We ran HSE06+D3(BJ) on AsSe (arsenic monoselenide) in C2/c (at p = 4.5 GPa) and found that its calculated min. direct gap is 1.416 eV.
When Ni2P2Sr in I4/mmm (+2.4% biaxial strain in (110), no Poisson relaxation) is calculated with rMS-RPBEl, the DOS near EF (about ±0.2 eV) is 0.614 states/eV per atom, the energy difference ΔE with respect to the unstrained lattice is 8.381 meV atom⁻¹ and the half-trace of the in-plane stress tensor (compression negative) is 3.454 GPa.
We ran r2SCAN+rVV10 on B3Zr2 in Cmcm and found that its DOS near EF (about ±0.2 eV) is 0.353 states/eV per atom.
When AsAuC2Ta4 in P-6m2 is calculated with r2SCAN+rVV10 (remark: doubtful: it includes the strain energy of another functional's geometry), the ΔEf is -0.59 eV atom⁻¹.
We ran PET-OMat-S (machine-learned potential) on Ag2MgSe3SiTe in Cm and found that its min. optical phonon freq. at Γ (imag. as negative) is 32.89 1/cm.
We ran PBEsol on TaV2N3 in R32 and found that its ΔEf is -1.33 eV atom⁻¹.
We ran BEEF-vdW on Mg3Pt2Sn4 in C2/m and found that its ΔEf is -0.30 eV atom⁻¹.
When Al3CoCu3 in R3m is calculated with EAM (force field) (remark: doubtful: it relaxed to a cell whose proportions differ from the given one's by over 8%), the VRH shear modulus G is 27.98 GPa, the Hill-averaged Young's modulus is 76.09 GPa, the C11 is 136.4 GPa, the C12 is 68.44 GPa, the C13 is 61.03 GPa and the C33 is 159.8 GPa.
We ran HSE12s on Fe3Pd4 in C2/m and found that its magnetic moment per atom is 1.62 Bohr magnetons per atom.
We ran r2SCAN+rVV10 on Hf2Se4SnTe2 in C2/m (remark: doubtful: it includes the strain energy of another functional's geometry) and found that its ΔEf is -0.96 eV atom⁻¹.
When Co3Cu3Al2 in Amm2 (-0.75% biaxial strain in the (001) plane) is calculated with MACE-MPA-0 (machine-learned potential), the V/N is 11.7 Å³ per atom.
We ran rev-vdW-DF2 on FeMgSe in P-3m1 and found that its DOS near EF (about ±0.2 eV) is 0.765 states/eV per atom, its spin polarization P close to the Fermi level is -66.81 % and its max. atomic spin moment ms is 2.150 μ_B.
When F6PdSn in R-3m is calculated with r2SCAN (remark: doubtful: the cell is unstable against strain in DFT), the C11 is 50.47 GPa, the C12 is 90.39 GPa, the C13 is 52.76 GPa, the C33 is 147.8 GPa and the C44 is 21.37 GPa.
When CaCoS2O8 in C2/m (+1% uniaxial strain along [100]) is calculated with HSE06, the magnetic moment per atom is 0.25 Bohr magnetons per atom.
When Bi2Ga2Se5 in P-3m1 is calculated with optB88-vdW, the calculated band-gap energy is 0.00 eV.
When Lu3Cu3SeS5 in P31m is calculated with HSE06, the unit-cell edge length a is 6.767 Å, the cell parameter along the c axis is 6.172 Å, the calculated density is 6.478 g/cc, the nearest-neighbor distance averaged over all atoms is 2.411 Å, the smallest first-neighbour distance of sulfur is 2.301 Å and the largest S–ligand distance in the first coordination shell is 2.365 Å.
We ran PET-OMat-S (machine-learned potential) on Zr6In2N in P4/mmm and found that its min. optical phonon freq. at Γ (imag. as negative) is 95.89 1/cm.
When Au2KP in I-42d (ε_biax = +0.75% in the (001) plane) is calculated with MACE-MPA-0 (machine-learned potential) (remark: doubtful), the energy difference ΔE with respect to the unstrained lattice is 0.146 meV atom⁻¹ and the half-trace of the in-plane stress tensor (compression negative) is 0.097 GPa.
When CdHgMgTe3 in P3m1 is calculated with PBEsol, the directional harmonic mean hole mass ⟨1/mh*⟩⁻¹ is 0.114 m0.
When FeCoPd2 in P3m1 is calculated with PBEsol, the unit-cell edge length a is 2.680 Å, the cell parameter along the c axis is 8.355 Å, the calculated density is 10.47 g/cc and the nearest-neighbor distance averaged over all atoms is 2.493 Å.
When Pt2Se3Te3V in P31m is calculated with r2SCAN+D3(BJ), the DOS near EF (about ±0.2 eV) is 0.515 states/eV per atom, the spin polarization P close to the Fermi level is 66.42 % and the max. atomic spin moment ms is 1.764 μ_B.
When Pt4Rh2NiAl7 in C2/m is calculated with HISS, the DOS near EF (about ±0.4 eV) is 0.307 states/eV per atom.
We ran r2SCAN on MnNiTa2 in P4/mmm (at the lattice parameters of Ta2MnRu) and found that its DOS near EF (about ±0.2 eV) is 0.980 states/eV per atom and its average band velocity magnitude at EF is 2.966 10⁵ m/s.
When ReS4Te2W2 in P3m1 is calculated with rev-vdW-DF2, the V/N is 20.3 Å³ per atom.